{"compound": "dissociation of adsorbed H2O into adsorbed OH and H on the Ru(0001) surface precovered with 1.9 MeCp ligands per nm²", "system": "slab area 1.59 × 10⁻¹⁴ cm² per cell", "method": "optB88-vdW//rev-vdW-DF2", "remark": "the same calculation in rev-vdW-DF2 missed its lab check on clean surfaces' barriers; the clean surface's cell may differ in width", "energy of the transition state less that on the clean surface, both relative to the gas [eV]": -0.09}